Simulation summary

According to r²SCAN-D4//rev-vdW-DF2, solid Hf(acac)3(OiPr) (molecular crystal, space group Pna21, 4 formula units per primitive cell, hypothetical packing copied from the Zr analogue) (remark: the same calculation in rev-vdW-DF2 missed its lab check on differences between like compounds) has an electronic sublimation energy (no vibrational corrections) of 136.9 kJ mol⁻¹, an enthalpy of sublimation at 298 K, estimated as the static sublimation energy minus 2RT of 131.9 kJ mol⁻¹ and a D4 dispersion correction to the static sublimation energy of 87.9 kJ mol⁻¹. At the ωB97M-V//ωB97X-D3(BJ) level, the gas-phase bond fission of GeF2Br2 yielding GeF2Br + Br (remark: not checked against measurements) shows a ΔE_diss(0 K) of 3.17 eV.